First-principles data

We ran r2SCAN+rVV10 on C11H10N4O (Aea2) and found that its 2p-projected electron count per C site in the occupied bands is 2.7, its occupied C 2p band centre relative to the VBM is -5.27 eV, its 1s-projected electron count per H site in the occupied bands is 0.7, its occupied H 1s band centre relative to the VBM is -6.44 eV, its 2p-projected electron count per O site in the occupied bands is 4.7 and its occupied O 2p band centre relative to the VBM is -3.24 eV.